Formula, Symmetry, Case, Method, Remark, Result
ReMo₄S₅Se₅, "P1, #1", -, TM, -, density of electronic states g(E) within roughly 0.4 eV on either side of the Fermi level 0.460 states/eV per atom; DOS spin polarization near EF 3.65 %; maximum spin magnetic moment on a single atom 0.316 Bohr magnetons
AuAgCs₁₀O₄Te₂, "I4/mmm, #139", -, HSE06 hybrid DFT, -, computed band gap 2.19 eV
Y3Ni6Al2, Im-3m, "La substituting for Y, 1 in 12", HSE06 hybrid DFT, -, ΔE_sub 0.58 eV
Sb₂S₂Te, "R3̄m, #166", -, rMS-RPBEl, doubtful: it includes the strain energy of another functional's geometry, formation energy per atom -0.05 eV/atom
CuLiY₂Ba₂Se₆, "Pm, #6", -, HSE06 hybrid DFT, -, formation energy per atom -1.95 eV/atom
Rh2Pd, I4/mmm, "(100) surface, 4.0 Å film", r2SCAN meta-GGA, -, average nearest-neighbor distance 2.536 Å; vertical distance between the film's topmost and bottommost nuclei 2.865 Å; shortest interatomic distance d_min 2.387 Å
Ba2MgH6, Fm-3m, "(111) surface, 13.8 Å film", rev-vdW-DF2, -, conduction band minimum below the vacuum level 1.54 eV
CdI2-type ZrTe₂, -, -, r²SCAN+D3(BJ), -, density of electronic states g(E) within roughly 0.4 eV on either side of the Fermi level 0.247 states/eV per atom